Crystal  Case  Method  Remark  Isotropic ²⁹Si hyperfine coupling a [MHz]  Axial ²⁹Si hyperfine coupling b (A∥ = a + 2b) [MHz]
Si  substitutional As paired with substitutional Pt, charge 0, spin 1/2, about Cs symmetry, nucleus: Si with 3 Si at 2.34 to 2.36 Å and 1 As at 2.38 Å, 3.88 Å from the atom with the most spin, mean of 2 alike  r2SCAN on HSE06 geometries  the isotropic part lacks core polarization  -15.3  -2.14